Simulation summary

At the HSE06 level, the (001) surface of witherite (BaCO3) (space group Pnma) (ending in Ba over O, from the bulk band edges) shows a conduction band minimum below the vacuum level of -0.78 eV. At the HSE06 level, the (10-1) surface of Sr2BN2I (space group P21/m) (ending in 2 I over Sr, from the bulk band edges) shows a conduction band minimum below the vacuum level of 2.23 eV. According to r2SCAN+U, the (011) facet of Ba2FeO4 (space group P21/c, monoclinic) (O-terminated, with BaO2 beneath, from the bulk band edges) has a conduction band minimum below the vacuum level of 3.16 eV. At the r2SCAN+rVV10 level, the (110) facet of Ge4TeSe3 (space group Pmn21, orthorhombic) (GeSe-terminated, with Ge beneath, from the bulk band edges) shows a conduction band minimum below the vacuum level of 3.99 eV. At the HSE06 level, the (001) surface of Ba3Bi2Se6 (space group C2/m) (ending in Se over Ba, from the bulk band edges) shows a conduction band minimum below the vacuum level of 3.99 eV. At the HSE06 level, the (041) surface of BaSiN2 (space group Cmce) (ending in Ba over N and SiN, from the bulk band edges) shows a conduction band minimum below the vacuum level of -1.29 eV. According to HSE06, the (-111) surface of C5H9CdClN2S3 (space group P-1) (ending in 3 H over H, from the bulk band edges) has a conduction band minimum below the vacuum level of 1.70 eV. According to HSE06, the (11-20) surface of PbPtF6 (space group R-3m) (ending in 2 F over PbPtF2, from the bulk band edges) has a conduction band minimum below the vacuum level of 5.63 eV.